HSE06 hybrid DFT run on Sr3VMnO8 in R3m finished: net moment = 0.15 μB/atom
DFT-LDA run on Cu3CoN in R3m, keeping the Ni3CoN lattice finished: net moment = 0.00 μB/atom